Calculated properties

rev-vdW-DF2 gives SiI2N(CH3)2 adsorbed on the Si-terminated (112) surface of tetragonal MoSi2 a q_Bader(ads) of -0.48 e, an adsorption-induced work function change at a coverage of one adsorbate per 1.24 nm² of -0.53 eV and a harmonic ν_max of the adsorbate of 3048 cm-1.
r²SCAN+rVV10 predicts that clean p(2×2) Si(100) with tilted (buckled) surface dimers and adsorbed SiH2Cl2 (intact molecule, surface coverage 0.85 nm^-2) (remark: at best metastable, as a reacted form is lower in r2SCAN+rVV10) has a total Bader charge summed over the adsorbate atoms, net of nuclear charge of 0.00 e and a ΔE_vac on adsorption of -0.31 eV.
r²SCAN+rVV10 predicts that atomic N adsorbed on the clean Cu2O(111) surface (surface coverage 0.81 /nm²) (remark: distant slab atoms move, so it may depend on the cell's size; the surface is metastable, as it has a lower form) has a total Bader charge summed over the adsorbate atoms, net of nuclear charge of -0.88 e, a ΔE_vac on adsorption of 0.23 eV and an unsigned net spin moment of the adsorbate by Hirshfeld population analysis of 0.31 Bohr magnetons.
r²SCAN+rVV10 gives CO2(ads) on bare β-phase Ga2O3(010) (intact molecule, surface coverage 0.73 nm^-2) (remark: the surface is metastable, as it has a lower form) a total Bader charge summed over the adsorbate atoms, net of nuclear charge of -0.15 e and a ΔE_vac on adsorption of 0.12 eV.
rev-vdW-DF2 predicts that O2 adsorbed on Rh(111) precovered with 1.9 acac per nm² (1.57 nm² cell, acac: acetylacetonate) has a q_Bader(ads) of -0.79 e, a work function change upon adsorption, ΔΦ of 0.12 eV and a harmonic ν_max of the adsorbate of 672 cm-1.
r²SCAN+rVV10 gives Si2Cl6 adsorbate on the (101) surface of α-cristobalite SiO2 with a single silanol coverage of 4.9 per nm² (intact molecule, surface coverage 0.61 nm^-2) a total Bader charge summed over the adsorbate atoms, net of nuclear charge of 0.02 e and a ΔE_vac on adsorption of 0.00 eV.
rev-vdW-DF2 gives CH2N adsorbed on Ru(0001) a q_Bader(ads) of -0.63 e, an adsorption-induced work function change at a coverage of one adsorbate per 1.02 nm² of -0.35 eV and a harmonic ν_max of the adsorbate of 3080 cm-1.
rev-vdW-DF2 gives Zn(C2H5)_ads on iridium (111) a q_Bader(ads) of 0.36 e, an adsorption-induced work function change at a coverage of one adsorbate per 1.03 nm² of -0.38 eV and a harmonic ν_max of the adsorbate of 3010 cm-1.
rev-vdW-DF2 gives CHCCHCCH_ads on molybdenum (110) a q_Bader(ads) of -2.11 e, an adsorption-induced work function change at a coverage of one adsorbate per 1.12 nm² of -0.42 eV and a harmonic ν_max of the adsorbate of 3028 cm-1.
rev-vdW-DF2 predicts that Ti(CH3CH(CH3)OH)(CH3CH(CH3)O)3(NH) adsorbed on N/Ti-terminated TiN(100) has a q_Bader(ads) of -0.91 e, an adsorption-induced work function change at a coverage of one adsorbate per 1.34 nm² of -0.48 eV and a harmonic ν_max of the adsorbate of 3421 cm-1.
r²SCAN+rVV10 predicts that atomic fluorine adsorbed on the Ge(100)-(2×1) surface with one SH and one H per dimer, all SH groups on the same side of the dimer row (surface coverage 0.78 /nm²) (remark: a bond of the surface opens) has a total Bader charge summed over the adsorbate atoms, net of nuclear charge of -0.77 e, a ΔE_vac on adsorption of 0.04 eV and an unsigned net spin moment of the adsorbate by Hirshfeld population analysis of 0.01 Bohr magnetons.
r²SCAN+rVV10 predicts that AlHMe2 adsorbed on β-Si3N4(0001) with 6.0 NH2 and 6.0 NH per nm² (intact molecule, surface coverage 0.67 nm^-2) has a total Bader charge summed over the adsorbate atoms, net of nuclear charge of 0.01 e and a ΔE_vac on adsorption of 0.93 eV.